Calculated properties

In-Ga-O in the amorphous phase (In:Ga at. ratio 3:1), O atom (neighbours Ga at 1.86 Å (which has 4 O), Ga at 1.94 Å (5 O), In at 2.23 Å (3 O); 2.61 Å from the defect) at an O vacancy with one H 2.6 Å away (charge -1; as H on metal; the missing O was bonded to 3 In; the metals nearest to the vacant site are In at 1.6 Å, In at 2.2 Å, In at 2.5 Å, In at 2.8 Å and Ga at 3.0 Å) by LAK ΔSCF on r²SCAN geometries (remark: not checked against measurements; a learned potential made the glass; it may ionize in a larger cell; metals trap two of the electrons, and in HSE06 such forms are almost never as stable as charge +1; without the cell's charged background, about 0.2 eV higher per unit of positive charge) => O 1s binding energy relative to the average for oxygen in the defect-free film 0.19 eV
amorphous 1:4:1 indium-gallium-zinc oxide, O atom (neighbours Ga at 1.82 Å (which has 4 O), Ga at 1.85 Å (4 O)), quenched structure 6, no defects by HSE06 ΔSCF on r²SCAN geometries (remark: not checked against measurements; a learned potential made the glass) => O 1s binding energy relative to the average for oxygen in the defect-free film -0.17 eV
amorphous Si2N2O (NH2: 1.7 nm⁻², OH: 3.4 nm⁻², NH: 3.4 nm⁻²), O atom (bonded to C, and to Si of the surface) of intact adsorbed hexafluoroacetylacetone (enol), areal coverage of 0.85 per square nanometer by r²SCAN ΔSCF on r²SCAN+rVV10 geometries (remark: not checked against measurements; one small patch, and a learned potential made the glass; the surface is metastable, as it has a lower form; at best metastable, as a reacted form is lower) => shift in O 1s binding energy from O bonded to C in gaseous Hhfac -1.62 eV, initial-state part of the O 1s shift (relative to O bonded to C in gaseous Hhfac) -0.71 eV, final-state part of the O 1s core-level shift relative to O bonded to C in gas-phase Hhfac -0.91 eV
clean (110) surface of tantalum, O atom (in CO; bonded to C, and to 2 Ta of the surface) of the adsorbed product of the step Mo(CO)6 → Mo(CO)5* + CO*, areal coverage of 0.81 per square nanometer by RPBE ΔSCF on r²SCAN+rVV10 geometries (remark: not checked against measurements; the product may have lower forms) => O 1s XPS chemical shift (work function of the adsorbate-free surface added) from O bound to C in gas-phase molybdenum hexacarbonyl -3.23 eV
Ga-Zn-O in the amorphous phase (Ga:Zn at. ratio 2:1), O atom (neighbours Ga at 1.79 Å (which has 4 O), Ga at 1.82 Å (4 O), Zn at 2.10 Å (5 O); 3.01 Å from the defect) at an O vacancy (charge +2; the missing O was bonded to 3 Ga; nearest metals Ga at 2.0 Å, Ga at 2.5 Å, Ga at 3.1 Å, Ga at 3.5 Å and Ga at 3.5 Å) by LAK ΔSCF on r²SCAN geometries (remark: not checked against measurements; a learned potential made the glass; without the cell's charged background, about 0.2 eV higher per unit of positive charge) => O 1s binding energy relative to the average for oxygen in the defect-free film -0.13 eV
amorphous InGaZnO4, O atom (neighbours Ga at 1.83 Å (which has 4 O), Zn at 2.01 Å (4 O), In at 2.11 Å (4 O); 2.61 Å from the defect) at an O vacancy holding one H (charge -1; as H on metal; the missing O was bonded to 1 In, 1 Ga and 1 Zn; nearest metals Ga at 1.7 Å, Zn at 1.7 Å, In at 2.4 Å, Ga at 2.6 Å and In at 2.9 Å) by HSE06 ΔSCF on r²SCAN geometries (remark: not checked against measurements; a learned potential made the glass; it may ionize in a larger cell; metals trap two of the electrons, and in HSE06 such forms are almost never as stable as charge +1; without the cell's charged background, about 0.2 eV higher per unit of positive charge) => O 1s binding energy relative to the average for oxygen in the defect-free film 0.06 eV
HfO2/SiO2 on strained Si0.75Ge0.25(001) lattice-matched in plane to Si, O atom (bonded to 2 Si at 1.61 to 1.64 Å with an angle of 145°; 3.5 Å from the defect's centre; 1.0 Å into the amorphous SiO2 from the Si0.75Ge0.25/SiO2 interface at the channel's upper face) at an O vacancy with added H and OH (charge 0; 0.2 Å into the amorphous SiO2 from the Si0.75Ge0.25/SiO2 interface at the channel's upper face) in a stack by r²SCAN ΔSCF on HSE06 geometries (remark: atoms' shifts narrowly missed their lab check; one small model of the interface; the alloy is an ordered stand-in) => O 1s BE shift vs. the same atom without the defect 0.15 eV
HfO2/SiO2 on Si0.5Ge0.5(001) strained to Si, O atom (bonded to 2 Si at 1.65 to 1.66 Å with an angle of 139°; 2.6 Å from the defect's centre; 2.9 Å into the amorphous SiO2 from the Si0.5Ge0.5/SiO2 interface at the channel's upper face) at an O vacancy (charge 0; 2.3 Å into the amorphous SiO2 from the Si0.5Ge0.5/SiO2 interface at the channel's upper face) in a stack by r²SCAN ΔSCF on HSE06 geometries (remark: atoms' shifts narrowly missed their lab check; one small model of the interface; the alloy is an ordered stand-in) => ΔE_B(O 1s) relative to the average inside the defect-free amorphous SiO2 on the upper channel surface -0.41 eV
ordered Hf0.5Zr0.5O2 in #7, Si–Sc defect pair (Si(Hf)–Sc(Hf)), polar orthorhombic phase, Hf and Zr in alternate (001) planes, charge -1, atom: O with 2 Zr at 2.05 to 2.15 Å, 1 Sc at 2.06 Å and 1 Si at 2.66 Å, 2.1 Å from the defect by PBEsol ΔSCF on r²SCAN geometries (remark: such values missed their lab check) => O 1s binding energy shift with respect to the corresponding site in the pristine bulk -0.88 eV, O 1s XPS chemical shift vs. the mean of all oxygen sites in the defect-free crystal -0.66 eV
In-Ga-O in the amorphous phase (In:Ga at. ratio 1:2), O atom (of a hydroxyl; neighbours Ga at 2.02 Å (which has 6 O), In at 2.26 Å (5 O), In at 2.35 Å (7 O); H at 0.994 Å; 0.99 Å from the defect) at interstitial H (charge -1; as a hydroxyl; nearest metals Ga at 2.3 Å, Ga at 2.5 Å, In at 2.5 Å, Ga at 2.9 Å and In at 3.0 Å) by r²SCAN ΔSCF (remark: a learned potential made the glass; metals trap two of the electrons, and in HSE06 such forms are almost never as stable as charge +1; includes a lasting rearrangement of the glass; without the cell's charged background, about 0.2 eV higher per unit of positive charge) => O 1s binding energy relative to the average for oxygen in the defect-free film 0.90 eV
amorphous ZrO2 on amorphous Al2O3, O atom (bonded to 3 Zr at 1.99 to 2.24 Å; 2.4 Å from the defect's centre; 0.7 Å into the amorphous ZrO2 from the interface) at an O vacancy (charge -1; spin moment 1 μB; 1.9 Å into the amorphous ZrO2 from the interface) in a stack by r²SCAN ΔSCF on HSE06 geometries (remark: atoms' shifts narrowly missed their lab check; one small model of the interface; the mean of any spin-split line) => O 1s BE shift vs. the same atom without the defect -0.10 eV
Ga-Zn-O in the amorphous phase (Ga:Zn at. ratio 1:2), O atom (of a hydroxyl; neighbours Ga at 1.87 Å (which has 4 O), Zn at 2.08 Å (4 O), Zn at 2.20 Å (4 O); H at 0.974 Å; 0.97 Å from the defect) at interstitial H (charge +1; as a hydroxyl; nearest metals Zn at 2.5 Å, Ga at 2.5 Å, Zn at 2.6 Å, Zn at 2.9 Å and Zn at 3.1 Å) by r²SCAN ΔSCF (remark: a learned potential made the glass; without the cell's charged background, about 0.2 eV higher per unit of positive charge) => O 1s binding energy relative to the average for oxygen in the defect-free film 1.82 eV
amorphous Al2O3 on amorphous In3GaZn2O8, O atom (bonded to 1 H at 0.98 Å, 2 In at 2.11 to 2.26 Å and 1 Zn at 2.18 Å; bonded to the added H; 6.2 Å into the amorphous In3GaZn2O8 from the interface) at an O vacancy with added 2 H (charge +4; 6.8 Å into the amorphous In3GaZn2O8 from the interface) in a stack by PBEsol ΔSCF on HSE06 geometries (remark: atoms' shifts narrowly missed their lab check; one small model of the interface; includes a wider rearrangement of the stack; an unsure alignment; the passivant doesn't stay bonded at the defect; the defect has rebonded away from its first site) => O 1s BE shift vs. the same atom without the defect 2.24 eV, initial-state component of the O 1s CLS vs. the same atom in the defect-free cell 1.70 eV, final-state contribution to the O 1s core-level shift relative to the same atom without the defect 0.54 eV
amorphous SiO2 film on amorphous InGaZnO4, added O atom (bonded to 1 O at 1.43 Å and 1 Si at 1.65 Å with an angle of 107°; 1.6 Å into the amorphous SiO2 from the interface) at interstitial O (charge 0; 1.6 Å into the amorphous SiO2 from the interface) in a stack by HSE06 ΔSCF (remark: atoms' shifts narrowly missed their lab check; one small model of the interface; includes this model's interface dipole) => ΔBE(O 1s) vs. the interior mean of defect-free amorphous InGaZnO4 2.86 eV
In-Zn-O in the amorphous phase (In:Zn at. ratio 1:5), O atom (neighbours Zn at 1.99 Å (which has 3 O), Zn at 2.09 Å (5 O), Zn at 2.17 Å (4 O), Zn at 2.21 Å (4 O), In at 2.23 Å (6 O); 2.63 Å from the defect) at an O vacancy holding one H (charge +1; as H on metal; the missing O was bonded to 4 Zn; nearest metals Zn at 1.9 Å, Zn at 1.9 Å, Zn at 2.1 Å, Zn at 2.6 Å and Zn at 3.2 Å) by r²SCAN ΔSCF (remark: not checked against measurements; a learned potential made the glass; without the cell's charged background, about 0.2 eV higher per unit of positive charge) => O 1s binding energy relative to the average for oxygen in the defect-free film -0.04 eV
W(110)-(2×1) with 0.5 ML of O in threefold hollow sites, O atom (in CO; bonded to C) of reacted Mo(CO)6 (split into C5MoO5 (on O) and CO (on W)), areal coverage of 0.88 per square nanometer by RPBE ΔSCF on r²SCAN+rVV10 geometries (remark: not checked against measurements; other products may be lower) => O 1s XPS chemical shift (work function of the adsorbate-free surface added) from O bound to C in gas-phase molybdenum hexacarbonyl -3.57 eV